First-principles data

When cubic CaCu2Sr (space group Fm-3m, No. 225) is calculated with DFT-HSE06, the E_f is 0.03 eV per atom. We ran vdW-DF2 on Sr3SnO4 (space group Amm2) and found that its theoretical E_g (direct) is 1.905 eV. We ran DFT-PBEsol on tetragonal MoPd4 (space group I4/m, No. 87) (under biaxial strain of +1% in the (001) plane) and found that its DOS near E_F (about ±0.2 eV) is 0.807 states/eV per atom, its ΔE vs. the undeformed cell is 2.323 meV/atom and its mean in-plane stress σ_∥ (positive = tensile) is 2.500 GPa. When TaNi2Ga (space group P4/mmm) is calculated with DFT-r2SCAN, the DOS near E_F (about ±0.2 eV) is 0.669 states/eV per atom, the average band velocity magnitude at E_F is 4.808 10⁵ m/s, the direction-averaged ω_p is 6.212 eV, the ab-plane unscreened plasma frequency is 6.685 eV, the c-axis Drude plasma frequency is 5.138 eV and the ⟨ρλ⟩ (orientational average) is 7.285 10⁻¹⁶ Ω m². When rhombohedral As2BrCa4I (space group R-3m, No. 166) (shear strain of +3% between the [11-20] and [1-100] directions) is calculated with DFT-r2SCAN, the ε_s is 12.3. When monoclinic Ge3Si2Sn (space group Cm, No. 8) is calculated with DFT-r2SCAN, the atomic volume is 23.6 Å³ per atom. We ran optB88-vdW on tetragonal Ga3Ir2Pd (space group P4/mmm, No. 123) and found that its E_f is -0.36 eV per atom. When ε-CoSi is calculated with DFT-r2SCAN, the a-axis lattice constant is 4.383 Å, the crystallographic density D_x is 6.863 g/cm^3, the mean distance to the closest neighbouring atom is 2.293 Å and the shortest Co–X distance (X any atom) is 2.293 Å. Measurements on CoSi (P213) find a = 4.447 Å (FeSi type (B20), X-ray diffraction) and a density of 6.6 g/cm³ (cubic). When orthorhombic BaMg (space group Imma, No. 74) is calculated with SCAN, the theoretical band gap is 0.00 eV. We ran DFT-r2SCAN on trigonal BaLaPd2Sb2 (space group P-3m1, No. 164) and found that its DOS near E_F (about ±0.2 eV) is 0.297 states/eV per atom, its direction-averaged ω_p is 3.249 eV, its ab-plane unscreened plasma frequency is 3.966 eV, its c-axis Drude plasma frequency is 0.455 eV, its ⟨ρλ⟩ (orientational average) is 31.15 10⁻¹⁶ Ω m² and its in-plane ρλ product is 20.91 10⁻¹⁶ Ω m². We ran vdW-DF3-opt2 on rhombohedral As3Bi4Ga2In5 (space group R3m, No. 160) and found that its DOS near E_F (about ±0.4 eV) is 0.150 states/eV per atom. When Au2SnSb (space group R-3m) is calculated with DFT-HSE06, the DOS near E_F (about ±0.2 eV) is 0.393 states/eV per atom and the average band velocity magnitude at E_F is 11.12 10⁵ m/s. We ran DFT-r2SCAN on orthorhombic AsGa4P2Sb (space group Pmm2, No. 25) (remark: doubtful: it includes the strain energy of another functional's geometry) and found that its E_f is -0.38 eV per atom. When cubic InLuNi4 (space group F-43m, No. 216) is calculated with DFT-PBEsol (remark: without LO-TO splitting), the highest optical phonon frequency at Γ is 322 cm^-1. We ran HSE12s on tetragonal Br5ClCs2Rh (space group I4mm, No. 107) (remark: doubtful) and found that its theoretical band gap is 0.92 eV. We ran DFT-PBEsol on monoclinic AlInSe2 (space group Cm, No. 8) and found that its a-axis lattice constant is 6.433 Å, its cell length b is 3.712 Å, its cell length c is 7.858 Å, its crystallographic density D_x is 5.515 g/cm^3, its mean distance to the closest neighbouring atom is 2.721 Å and its mean bond length at the Al site for 6-fold coordination is 2.568 Å. When tetragonal NO2SrTa (space group P4mm, No. 99) is calculated with DFT-r2SCAN, the atomic volume is 13.5 Å³ per atom. When hexagonal CuNiP2Sr2 (space group P-6m2, No. 187) is calculated with DFT-PBEsol, the K_0 is 81 GPa. We ran DFT-PBEsol on triclinic AlGaIn2Se4 (space group P1, No. 1) ((001)-plane biaxial strain: +1.6%, cell clamped out of plane) and found that its theoretical band gap is 0.49 eV. We ran DFT-r2SCAN on InGa4As5 (space group R3m) and found that its lowest optical-branch frequency at the BZ center (negative for an imaginary mode) is 39.39 cm^-1. When cubic FNa3Te (space group Pm-3m, No. 221) is calculated with HSE12+SOC, the theoretical band gap is 3.42 eV. We ran PET-OMat-S (machine-learned potential) on monoclinic AlLaTe2 (space group Pm, No. 6) and found that its E_f is -1.07 eV per atom. We ran DFT-r2SCAN on cubic AlMn (space group Pm-3m, No. 221) ((110)-plane biaxial strain: +1.6%, cell clamped out of plane) (remark: without LO-TO splitting) and found that its highest optical phonon frequency at Γ is 303 cm^-1. We ran DFT-HSE06 on cubic RuTiV2 (space group F-43m, No. 216) and found that its E_f is -0.34 eV per atom. We ran CHGNet 0.3.0 (machine-learned potential) on full-Heusler Pd2ScSn (uniaxial strain ε = +2% along [001]) and found that its ΔE vs. the undeformed cell is -0.158 meV/atom and its uniaxial tensile stress (negative in compression) is -0.141 GPa. We ran LAK on rhombohedral InSb2ScTe6 (space group R3m, No. 160) (remark: doubtful: it includes the strain energy of another functional's geometry) and found that its E_f is -0.38 eV per atom. When orthorhombic AgInSn (space group Ima2, No. 46) is calculated with PET-OMat-S (machine-learned potential), the lowest optical-branch frequency at the BZ center (negative for an imaginary mode) is 36.37 cm^-1. We ran DFT-HSE06 on monoclinic AlY2Zn3 (space group Cm, No. 8) and found that its atomic volume is 20.5 Å³ per atom. When Cu2CdSnSTe3 (space group Cm) (at 1.5 GPa) is calculated with DFT-PBEsol (remark: without LO-TO splitting), the highest optical phonon frequency at Γ is 300 cm^-1. When orthorhombic O4PbSr3 (space group Amm2, No. 38) is calculated with evGW0@r2SCAN, the theoretical E_g (direct) is 2.941 eV. When tetragonal FeSi2 (space group I4/mcm, No. 140) is calculated with DFT-HSE06 (remark: not the ground state), the E_f is -0.01 eV per atom. Measurements on FeSi2 (β-lebeauite, Cmce) find a formation enthalpy of -19.4 kcal/mol (298 K). We ran PBE0 on orthorhombic HfO8SiSn2 (space group Imm2, No. 44) and found that its theoretical band gap is 4.58 eV.